Simulation summary

formula  case  method  remark  segregation energy from a substitutional site in bulk Cu (negative if bound) [eV]
F impurity in the Σ17 (410)/[001] symmetrical tilt grain boundary of fcc Cu  most stable interstitial site that displaces no host atom, one solute atom per 0.79 nm²  DFT-r2SCAN  this method missed its lab check  -0.84